Calculated properties

Al₄Ca (space group I4/mmm), Nᵢ defect by DFT-r2SCAN → ΔV_rel, 180-site supercell 3.9 Å3, shortest defect–Al distance 1.88 Å
Ru₂Al₃ (space group I4/mmm), Mg_Al defect, Wyckoff position 4e (Al) by DFT-r2SCAN → ΔV_rel, 245-site supercell 3.1 Å3, shortest defect–Ru distance 2.59 Å, Q_Bader(Mg), defect atom 1.59 e
4H-silicon carbide, O_C-As_Si, most stable configuration of each charge state by DFT-HSE06 (remark: not checked against measurements) → relaxation volume of the defect with charge +1, electron chemical potential at the VBM 3.8 Å3, relaxation volume at charge +1, Fermi level at the bottom of the conduction band 4.2 Å3, dE_f/dε_∥ ((001) biaxial strain, tension positive, charge state +1, E_F = E_VBM) -190 meV/%, minimum ∂E_form/∂ε over orientations, uniaxial tension along [100] with lateral relaxation, charge state +1, Fermi level at E_v -125 meV/%, maximum strain derivative of the defect formation energy over orientations, uniaxial tension along [100], charge state +1, Fermi level at the VBM 25 meV/%
aluminum nitride, V_Al-B_Al, most stable configuration of each charge state by DFT-r2SCAN (remark: not checked against measurements) → relaxation volume of the defect with charge -2, electron chemical potential at the VBM -4.9 Å3, relaxation volume at charge -2, Fermi level at the bottom of the conduction band -18.4 Å3, dE_f/dε_∥ ((001) biaxial strain, tension positive, charge state -2, E_F = E_VBM) -151 meV/%, minimum ∂E_form/∂ε over orientations, uniaxial tension along [100] with lateral relaxation, charge state -2, Fermi level at E_v -83 meV/%, maximum strain derivative of the defect formation energy over orientations, uniaxial tension along [100], charge state -2, Fermi level at the VBM -32 meV/%
magnesium oxide, Pb_Mg defect, most stable configuration of each charge state by DFT-r2SCAN (remark: not checked against measurements) → relaxation volume of the defect with charge +2, electron chemical potential at the VBM 13.7 Å3, relaxation volume at charge +2, Fermi level at the bottom of the conduction band 33.3 Å3, dE_f/dε_∥ ((001) biaxial strain, tension positive, charge state +2, E_F = E_VBM) -197 meV/%, dE_f/dε (uniaxial stress ∥ [110], tensile ε > 0, q = +2, E_F = E_VBM) -94 meV/%
gallium nitride, P_N-P_N, most stable configuration of each charge state by DD-r2SCAN (remark: not checked against measurements) → V_rel (q = 0) 28.4 Å3, biaxial strain coefficient of the formation energy, (001) plane, tensile strain positive, charge state q = 0 -527 meV/%, lowest slope of formation energy vs. tensile strain among defect orientations, uniaxial stress along [100], charge 0 -181 meV/%, strain derivative of the defect formation energy for uniaxial stress along [100] (tensile strain positive), charge state 0, maximum over defect orientations -170 meV/%
monoclinic ZrO2 (space group P21/c), interstitial Ti, in the lowest form on its migration path by DFT-r2SCAN (remark: a rival form or path lies close; not checked against measurements) → relaxation volume of the defect with charge +4, electron chemical potential at the VBM 12.0 Å3, relaxation volume at charge +4, Fermi level at the bottom of the conduction band 12.5 Å3
Rh₂Si (space group Pnma), Rhᵢ defect, Rh-Rh dumbbell on the Rh site, approximately along ⟨010⟩ by DFT-r2SCAN → ΔV_rel, 96-site supercell 21.7 Å3, Bader charge on the interstitial Rh atom -0.79 e